Computed values

Formula, System, Method, Remark, Result
short-circuited Mo(001)/Hf0.5Zr0.5O2(001)/Mo(001) capacitor with the film in the ferroelectric Pca2_1 phase, "8 cation planes thick, ordered alloy, bcc Mo strained to fit the film, abrupt single-domain model, polarization counted from cubic fluorite, planes counted from the interface that the polarization points away from", r2SCAN+rVV10, not checked against measurements; the electrode is strained by up to 5.6%, mean net Bader charge on the cations of cation layer 7 2.67 e; mean net Bader charge on the cations of cation layer 8 2.27 e
a shorted capacitor of wurtzite Al0.67Sc0.33N (0001) between N-ended NbN(111) electrodes, "8 cation planes thick, ordered alloy with zigzag chains of the rarer cation, rock-salt NbN strained to fit the film, abrupt single-domain model, planes counted from the interface that the polarization points away from", r2SCAN+rVV10, not checked against measurements; the electrode is strained by up to 5.0%; an electrode reconstructed, mean net Bader charge on the cations of cation layer 7 2.23 e; mean net Bader charge on the cations of cation layer 8 2.24 e
a shorted capacitor of wurtzite AlN (0001) between Ti(0001) electrodes, "8 cation planes thick, hcp Ti strained to fit the film, single domain, planes counted from the interface that the polarization points away from", r2SCAN+rVV10, not checked against measurements; the electrode is strained by up to 5.9%; an interface reacted, mean net Bader charge on the cations of cation layer 7 2.20 e; mean net Bader charge on the cations of cation layer 8 -0.76 e
a shorted capacitor of polar (Pca21) HfO2 (001) between N-ended WN(0001) electrodes, "8 cation planes thick, NiAs-type WN strained to fit the film, abrupt single-domain model, polarization counted from cubic fluorite, planes counted from the interface that the polarization points away from", r2SCAN+rVV10, not checked against measurements; the electrode is strained by up to 6.7%; an electrode reconstructed, mean net Bader charge on the cations of cation layer 7 2.65 e; mean net Bader charge on the cations of cation layer 8 2.58 e
"shorted SrRuO3(001)/BaTiO3(001)/SrRuO3(001) MFM stack (tetragonal P4mm ferroelectric, SrO electrode termination)", "17 cation planes thick, ending in TiO2, at -2.2% biaxial strain, cubic perovskite SrRuO3 strained to fit the film, abrupt single-domain model, planes counted from the interface that the polarization points away from", r2SCAN+rVV10, not checked against measurements, mean net Bader charge on the cations of cation layer 7 2.28 e; mean net Bader charge on the cations of cation layer 8 1.56 e; mean net Bader charge on the cations of cation layer 9 2.28 e; mean net Bader charge on the cations of cation layer 10 1.56 e; mean net Bader charge on the cations of cation layer 11 2.28 e; mean net Bader charge on the cations of cation layer 12 1.56 e
"shorted PbTiO3-based FeCAP (P4mm phase, (001) orientation) with Pt(001) electrodes", "17 cation planes thick, ending in PbO, fcc Pt strained to fit the film, single domain, with Ba in place of all the outermost cations at its top interface, polarized toward the top interface, planes counted from the interface that the polarization points away from", r2SCAN+rVV10, not checked against measurements, mean net Bader charge on the cations of cation layer 7 1.43 e; mean net Bader charge on the cations of cation layer 8 2.30 e; mean net Bader charge on the cations of cation layer 9 1.43 e; mean net Bader charge on the cations of cation layer 10 2.30 e; mean net Bader charge on the cations of cation layer 11 1.43 e; mean net Bader charge on the cations of cation layer 12 2.30 e
a shorted capacitor of tetragonal (P4mm) BaTiO3 (001) between Pt(001) electrodes, "13 cation planes thick, ending in BaO, fcc Pt strained to fit the film, abrupt single-domain model, planes counted from the interface that the polarization points away from", r2SCAN+rVV10, not checked against measurements, mean net Bader charge on the cations of cation layer 7 1.56 e; mean net Bader charge on the cations of cation layer 8 2.28 e; mean net Bader charge on the cations of cation layer 9 1.57 e; mean net Bader charge on the cations of cation layer 10 2.28 e; mean net Bader charge on the cations of cation layer 11 1.57 e; mean net Bader charge on the cations of cation layer 12 2.27 e
"shorted SrRuO3(001)/PbTiO3(001)/SrRuO3(001) MFM stack (tetragonal P4mm ferroelectric, SrO electrode termination)", "25 cation planes thick, ending in TiO2, cubic perovskite SrRuO3 strained to fit the film, abrupt single-domain model, planes counted from the interface that the polarization points away from", r2SCAN+rVV10, not checked against measurements, mean net Bader charge on the cations of cation layer 7 2.31 e; mean net Bader charge on the cations of cation layer 8 1.44 e; mean net Bader charge on the cations of cation layer 9 2.31 e; mean net Bader charge on the cations of cation layer 10 1.44 e; mean net Bader charge on the cations of cation layer 11 2.31 e; mean net Bader charge on the cations of cation layer 12 1.44 e